Computed values

Formula; Symmetry; Functional; DOS(EF) [per eV per atom]
Na2YMnSe4; P2/m; DFT-r2SCAN; 0.22